{"compound": "CdMo6Se8", "space_group": "R-3", "system": "r2SCAN structure", "method": "HSE06 + Boltzmann transport with a constant mean free path", "remark": "the same calculation in r2SCAN missed its lab check", "ordinary R_H (B ∥ a, B → 0, 295 K) [×10⁻¹⁰ m³/C]": 6.59, "low-field ordinary R_H (295 K, H ∥ c) [×10⁻¹⁰ m³/C]": 12.1, "ordinary R_H at 295 K (low-field limit, directional average, negative if electron-like) [×10⁻¹⁰ m³/C]": 8.44}
{"compound": "hexagonal Nb₅Ge₃", "system": "r2SCAN structure", "method": "HSE06 + Boltzmann transport with a constant relaxation time", "remark": "the same calculation in r2SCAN missed its lab check on Hall coefficients for a constant mean free path; the mean Hall coefficient's sign depends on the scattering that is assumed", "ordinary R_H (B ∥ a, B → 0, 295 K) [×10⁻¹⁰ m³/C]": -4.70, "low-field ordinary R_H (295 K, H ∥ c) [×10⁻¹⁰ m³/C]": -14.1, "ordinary R_H at 295 K (low-field limit, directional average, negative if electron-like) [×10⁻¹⁰ m³/C]": -7.83}